| Crystal | Space group | Case | Theory | Remark | Result |
|---|---|---|---|---|---|
| one Ni atom on free-standing monolayer 1H-TaS2 with one S vacancy in the upper face | - | where it lands from above, in a periodic sheet of 47 atoms | rev-vdW-DF2 | - | work function (on the atom's side) 5.93 eV |
| (0001)-oriented 4H-SiC bearing a single OH on every first-layer Si, following ligand exchange of OH for Cl at an areal density of 1.0 × 10¹⁴ cm⁻² | - | reaction OH(surface) + HCl(g) → Cl(surface) + H2O(g), 0.98 nm² cell | (RPA+rSE)@PBEsol//r2SCAN+rVV10 | r2SCAN+rVV10 missed its lab check on metals; on the hexagonally stacked one of this polytype's two terraces; the starting surface has a lower form | mean reaction energy (from zero up to this coverage) 0.41 eV |
| V2AlC | P63/mmc | Ru on C's site | PBEsol on r2SCAN geometries | not checked against measurements | solution energy (against bulk Ru and diamond) 5.80 eV |
| amorphous InGaZnO4 of low density (5.53 g/cm³) | - | O atom (bonded to 2 In and 2 Zn at 1.90 to 2.33 Å), defect-free, quenched sample 6 | HSE06 on r2SCAN geometries | such values missed their lab check; a learned potential made the glass | quadrupole coupling C_Q of ¹⁷O 2.58 MHz |
| hydroxylated monoclinic ZrO2(-111), with 4.5 bridging OH per nm² | - | etch step HCl(g) → Cl (on 1 Zr) + H (on 1 O) (HCl splitting its H-Cl bond, starting over Zr and O), 1.33 nm² cell | r2SCAN+rVV10 | - | highest occupied level of the slab (before the step, relative to vacuum) -6.52 eV; lowest unoccupied level of the slab (before the step, relative to vacuum) -2.10 eV; change in the cell's outward dipole (with the products adsorbed, from the surface before the step) -0.35 e Å |
| an isolated pair of neutral As and Xe atoms | - | lowest electronic state found, relative to the separate atoms | scalar-relativistic r2SCAN | not checked against measurements | interaction energy (3.5 Å apart) 0.079 eV; interaction energy (3.75 Å apart) 0.025 eV |
| AlH3 adsorbed on Al-terminated theta-CuAl2(001) | - | - | rev-vdW-DF2 | this method missed its lab check on binding energies | harmonic free energy of adsorption at 10 Pa (200 °C) -0.70 eV; harmonic free energy of adsorption at 10 Pa (300 °C) -0.44 eV; harmonic free energy of adsorption at 10 Pa (400 °C) -0.19 eV |
| fluorinated m-HfO2(-111) with 18.3 F/nm² | - | reaction Hf* + 4 F* + pyridine(g) → Hf vacancy + HfF4(py)(g) (py = pyridine) at a top Hf atom (originally bonded to already come out onto the surface, 6.3 Å from its site, and has 6 F), in a rebuilt form of the surface, 1.31 nm² cell | RPBE//r2SCAN+rVV10 | not checked against measurements; the surface has many rebuilt forms, and lower ones may exist; the surface is metastable, as it has a lower form | overall reaction energy per atom removed 0.35 eV |
| clean ruthenium (0001) surface | - | tris(dimethylamino)silane adsorbed, 1.01 nm² cell | optB88-vdW//r2SCAN+rVV10 | not checked against measurements | molecular adsorption energy (negative if bound) -1.58 eV |
| a-Al2O3 with F coverage of 7.2 nm⁻² | - | O atom (bonded to 2 H, and to Al of the surface; donating an H bond to F) of intact adsorbed H2O, coverage 0.90 per nm² | PBEsol ΔSCF on r2SCAN+rVV10 geometries | not checked against measurements; one small patch, and a learned potential made the glass; the surface is metastable, as it has a lower form; a bond of the surface opens | core-level O 1s binding-energy shift (relative to O bonded to 2 H in gaseous H2O) 1.67 eV |
| substitutional aluminum (Al_Ga) near the interface in an amorphous Al2O3-on-InGaZnO4 stack, both layers amorphous | - | 6.3 Å into the amorphous InGaZnO4 from interface 1 | TASK | one site in one model; shallow levels aren't counted | stable charge across the gap of amorphous InGaZnO4 0.00 e |
| cubic In2O3 | - | Fe_In defect, charge +2, spin 3/2, on the In site with 6 O at a mean 2.18 Å, about S6 symmetry, nucleus: O with 4 In at 2.10 to 2.27 Å, 4.04 Å from the atom with the most spin, mean of 6 alike | HSE | - | isotropic ¹⁷O hyperfine coupling a -1.24 MHz; axial ¹⁷O hyperfine coupling b (A∥ = a + 2b) -0.42 MHz; quadrupole coupling eQVzz/h of ¹⁷O -1.55 MHz; field-gradient asymmetry η 0.17; net spin on the atom (in its Voronoi cell) 0.009 electrons; net p spin on the atom (in its PAW sphere) 0.008 electrons |
| transition-state structure for O diffusing into the Cu(111) slab | - | 2.0 O atoms/nm², between its most stable site on the surface and that up to 2.15 Å deep | rev-vdW-DF2 | - | height of O above the clean surface's top atoms -0.16 Å; distance from O to the nearest Cu 1.82 Å; Bader charge of O -1.03 e |
| amorphous In-Ga-Zn-O (In:Ga:Zn = 5:1:6) | - | O atom (bonded to 1 In, 1 Ga and 1 Zn; 3.25 Å from the defect) at an O vacancy holding two H (charge 0; as two H on metals; the missing O was bonded to 3 In; nearest metals In at 2.0 Å, In at 2.4 Å, In at 2.5 Å, In at 2.6 Å and In at 3.1 Å) | r²SCAN | not checked against measurements; a learned potential made the glass; includes a lasting rearrangement of the glass; with the core hole its sign may differ | initial-state O 1s binding-energy shift (relative to its element's mean in the defect-free film) -0.34 eV; initial-state O 1s binding-energy shift (relative to the same atom without the defect) -0.18 eV |
| Se vacancy near the interface of amorphous HfO2 on monolayer WSe2 | - | 1.6 Å into the monolayer WSe2 from interface 1, at a site bonded to 3 W | HSE06+D3(BJ) | one site in one model | net spin moment (charge state -2) 0.00 μB; shortest distance across the vacancy, W-W (charge state -2) 2.86 Å |
| amorphous In-Ga-Zn-O (In:Ga:Zn = 1:3:6) | - | Ga atom (bonded to 4 O at 1.78 to 1.91 Å), defect-free, quenched sample 2 | HSE06 on r2SCAN geometries | such values missed their lab check; a learned potential made the glass | quadrupole coupling C_Q of ⁷¹Ga 18.8 MHz |